Simulation summary

single cobalt adatom on Ta(110) whose surface layer is a quarter Ge / r2SCAN+rVV10 (remark: not checked against measurements; the adatom is metastable, as it's lower once it enters or rearranges the surface; it may sink or react before it hops; the clean slab's structure differs between functionals; the added element's arrangement is assumed) / E<sub>exch</sub>, barrier for swapping with a top-layer atom: 0.489 eV
a single Ti adatom on Cu(110) under 3% of biaxial tension / r2SCAN+rVV10 (remark: not checked against measurements; the adatom is metastable, as it's lower once it enters or rearranges the surface; a lower route may have been missed) / E<sub>exch</sub>, barrier for swapping with a top-layer atom: 0.309 eV